DFT results

PET-OMAD-S (machine-learned potential) run on ScAgO2 [No. 194], -1% biaxial strain in the (0001) plane finished: E(ε) − E(0) = 2.001 meV atom⁻¹, average in-plane normal stress (+ tensile, − compressive) = -2.405 GPa
BLYP run on NiGeO3 [No. 148] finished: maximum spin magnetic moment on a single atom = 1.557 Bohr magnetons
r2SCAN meta-GGA run on IrBiTe [P213] finished: cell volume per atom = 24 Å^3/atom
PET-OMat-S (machine-learned potential) run on Pb3Ge5 [No. 38], +1.5% biaxial strain in the (010) plane (remark: doubtful: it relaxed to a cell whose proportions differ from the given one's by over 8%; without LO-TO splitting) finished: maximum zone-center phonon frequency (no LO-TO splitting) = 243 cm^-1
DFT (PBEsol) run on Ta5ZrC3 [P3m1] (remark: without LO-TO splitting) finished: maximum zone-center phonon frequency (no LO-TO splitting) = 655 cm^-1
PET-OMat-S (machine-learned potential) run on NiRhF6 [No. 148], +2.4% biaxial strain in the (0001) plane, other dimensions held finished: softest optical mode frequency at q = 0 (negative if unstable) = 113.8 cm^-1
HSE06 hybrid DFT run on CaRhZn [No. 74] finished: electronic DOS in a window of about ±0.2 eV centered on the Fermi energy = 0.346 states/eV per atom
r2SCAN meta-GGA run on Sc2GaAlN4 [No. 12] (remark: doubtful) finished: CBM effective mass = 0.46 mₑ
DFT (PBEsol) run on Bi5SbWO12 [P1], +4.5% biaxial strain in the (010) plane, other dimensions held finished: low-frequency dielectric constant = 44
evGW0@r2SCAN run on Rb2H2S [C2/c] finished: calculated VBM–CBM gap = 5.7 eV
mBEEF run on Cs2HgSe [No. 225] finished: CBM effective mass = 0.39 mₑ
DFT (PBEsol) run on MgGeP2 [I-42d] finished: isotropic shear modulus μ (Hill approximation) = 30.29 GPa, Young's modulus (Voigt–Reuss–Hill average) = 79.23 GPa, C11 = 106.0 GPa, C12 = 51.08 GPa, C13 = 57.68 GPa, C33 = 78.62 GPa